DFT results

crystal  symmetry  system  functional  remark  result
CdMnTe2  Cm  +0.75% shear strain between [100] and [010]  vdW-DF2  doubtful  harmonic mean of the directional hole effective masses 0.317 m0
magnesium cadmium selenide (MgCd3Se4)  Amm2  under uniaxial strain of -3% in the [100] direction  r2SCAN meta-GGA  -  harmonic mean of the directional hole effective masses 0.311 m0; strain-induced change in total energy 3.755 meV per atom; uniaxial stress (tension positive) -1.421 GPa
gallium aluminum arsenide (Ga2Al3As5)  R3m  -  r2SCAN+D3(BJ)  -  harmonic mean of the directional hole effective masses 0.203 m0
Sc2GaIn3N6  Cm  -3% biaxial strain in the (100) plane  DFT (PBE)  doubtful  harmonic mean of the directional hole effective masses 0.482 m0
W3MoSe8  Imm2  -  GFN1-xTB (tight binding)  -  harmonic mean of the directional hole effective masses 1.143 m0
La4O4SSe  P2/m  (001) in-plane biaxial strain of +3.6%, no out-of-plane cell relaxation  DFT (PBEsol)  -  harmonic mean of the directional hole effective masses 1.081 m0; strain-induced change in total energy 33.68 meV per atom; mean biaxial stress (tension positive) 7.187 GPa
Li2TaVO6  R3  +2% uniaxial strain along [0001]  optB88-vdW  -  harmonic mean of the directional hole effective masses 2.025 m0; strain-induced change in total energy 1.506 meV per atom; uniaxial stress (tension positive) 3.719 GPa
CsRbCd2F6  Fm-3m  +2% uniaxial strain along [111]  mBJ  doubtful  harmonic mean of the directional hole effective masses 1.264 m0